We ran B3PW91 on ZnGa2SSe3 (space group P1) and found that its computed E_gap is 2.98 eV. When NaIn2I3 (space group Immm) is calculated with DFT-LDA, the hole effective mass mh* harmonically averaged over directions is 0.378 m_e, the Hill shear modulus is 6.21 GPa, the isotropic Young's modulus in the Voigt–Reuss–Hill (VRH) scheme is 16.95 GPa, the isotropic Poisson ratio (VRH) is 0.366 and the longitudinal sound speed in the polycrystalline material is 2.435 km/s. We ran r2SCAN meta-GGA on Hf4PtCu (space group P4/mmm) and found that its volume per atom is 19.0 Å³ per atom. We ran vdW-DF2 on PtPdAgIn (space group Pmmm) (remark: without LO-TO splitting) and found that its highest-frequency Γ mode without LO–TO splitting is 149 cm⁻¹. We ran DFT (PBEsol) on Ca2ScNbO6 (space group Fm-3m) and found that its volume per atom is 12.7 Å³ per atom. We ran HSE06 hybrid DFT on VP2 (space group C2/m) and found that its lowest zone-centre optic mode frequency (negative when imaginary) is 239.9 cm⁻¹. We ran PET-OMat-S (machine-learned potential) on ordered ZnS0.4Se0.2Te0.4 (space group R3m) and found that its Hill shear modulus is 25.36 GPa, its isotropic Young's modulus in the Voigt–Reuss–Hill (VRH) scheme is 65.45 GPa, its elastic stiffness coefficient c11 is 86.44 GPa, its elastic stiffness coefficient c12 is 37.02 GPa, its elastic stiffness coefficient c13 is 29.52 GPa and its elastic stiffness coefficient c33 is 103.7 GPa. We ran DFT-LDA on TaWMoSi6 (space group Fmm2) and found that its formation enthalpy is -0.49 eV/atom.